- NiGaO3 [Pnma]: r2SCAN+U E_form -1.56 eV/atom
- rhombohedral KSr3RuO6 [R-3c, No. 167]: r2SCAN meta-GGA E_form -2.35 eV/atom
- monoclinic Sr4CuO5 [C2/m, No. 12]: r2SCAN meta-GGA E_form -2.42 eV/atom
- Li3NbO3 [Pmn21]: r2SCAN meta-GGA E_form -2.29 eV/atom